[PBE+D3(BJ)] HfCl4 in P2/c: ε_s = 6
[DFT-PBE] Al₃YN₄ in Cmmm: Hill shear modulus = 136.7 GPa, Hill Young's modulus E_H = 336.7 GPa, isotropic Poisson ratio (VRH) = 0.232, v_L (polycrystal) = 9.197 km s⁻¹, v_t (polycrystal) = 5.436 km s⁻¹, Θ_D (elastic) = 828.5 K
[rev-vdW-DF2] WMoSe4 in Pmmn: unit cell dimension a = 3.303 Å, b = 13.05 Å, cell length c = 5.722 Å
[DFT-PBEsol] GaCoFeMn in F4̄3m, neutral Fe antisite on the Co site, 32-atom cell, from the pure elements (remark: doubtful): defect formation energy = 0.2 eV
[DFT-PBEsol] Al₃Ga₂InN₆ in P3m1, neutral Ga antisite on the Al site (site 3 of 3), 36-atom cell, from the pure elements: defect formation energy = 1.7 eV
[DFT-PBE] VZrSi in P4/nmm: E_form = -0.8 eV atom⁻¹
[hybrid DFT (HSE06)] CdCl2-type cobalt chloride, free-standing 2D crystal, 4 layers: largest on-site spin moment = 2.689 μ_B
[MACE-MPA-0 (machine-learned potential)] NiPdFe in Imm2 (remark: without LO-TO splitting): highest phonon wavenumber at q = 0 (without LO–TO splitting) = 209 1/cm
[DFT-PBE] Na₂Te (sodium telluride), (110)-oriented film, about 8 Å thick, with Ag for the outermost Na: ionization potential = 5.3 eV
[DFT-PBEsol] MgSiO₃ (magnesium metasilicate) in C2/m, (100) surface, 10.3 Å film: ionization potential = 6.5 eV
[PBEsol+D3] beta-GaS in P63/mmc, sheet, 4 layers: calculated minimum direct band gap = 1.788 eV; vs observed: bulk GaS (hexagonal, P63/mmc): smallest direct gap 3.05 eV
[rVV10] ordered Al₀.₂₅In₀.₇₅Se in P1: calculated energy band gap = 0.9 eV
[DFT (LDA)] SnZrS₂Se₂ in P2/m: bulk modulus = 41 GPa
[RPBE] VN in P63/mmc, (10-10) surface, 7.1 Å film: vacuum work function = 3.9 eV; vs observed: VN (Fm-3m): work function 3.56 eV
[DFT-PBEsol] NbTaPN in P1: excess enthalpy over a mechanical mixture of Imm2 TaNbP₂ and Imm2 TaNbN₂ = 352.5 meV atom⁻¹
[DFT-PBE] PbTe (lead telluride) in Fm3̄m, (110) surface, 13.5 Å film (remark: doubtful: it includes the strain energy of another functional's geometry): surface energy γ = 0.2 J/m2
[MACE-MPA-0+D3(BJ) (machine-learned potential)] GeSSe in P3m1: Hill shear modulus = 18.82 GPa, Hill Young's modulus E_H = 49.36 GPa, elastic stiffness c11 = 127.4 GPa, elastic stiffness c12 = 53.95 GPa, elastic stiffness c13 = 13.74 GPa, elastic stiffness c33 = 44.81 GPa
[DFT (r2SCAN)] MoTaC₂ in P6̄m2, (112̄0) surface, 8.9 Å film: mean density of states in a window of roughly ±0.2 eV centred on E_F = 0.487 states/eV per atom
[DFT-PBEsol] In₄P₂AsSb in Cm: unit cell dimension a = 14.31 Å, b = 4.306 Å, cell length c = 7.457 Å, ρ = 5.270 g/cm^3, average nearest-neighbor distance = 2.592 Å, angle between the a and c axes of the conventional cell = 100.0 degrees
[HSE06@PBE] BeLiP in P4/nmm, (100) surface, 7.2 Å film: calculated energy band gap = 2.2 eV
[DFT-PBE] HfMgSi₂O₇ in C2, B-for-Si substitution, 1 in 6: unit cell dimension a = 6.513 Å, b = 8.499 Å, cell length c = 4.725 Å, ⟨d_NN⟩ (dopant site, 4-fold coordination) = 1.488 Å, change in cell volume per atom = -1.869 %
[DFT-PBE] B20 manganese monosilicide in P2₁3, (001) surface, 9.0 Å film: surface energy γ = 2.0 J/m2
[rev-vdW-DF2] SnZrSr₂O₆ in P4/mbm, (100) surface, 11.6 Å film: electron affinity (EA) = 4.2 eV
[DFT-PBEsol] TaSrNO₂ in Pmc2₁, (010) surface, 17.2 Å film: average nearest-neighbor distance = 2.043 Å, slab thickness between the outermost nuclei = 16.32 Å, minimum interatomic distance = 1.787 Å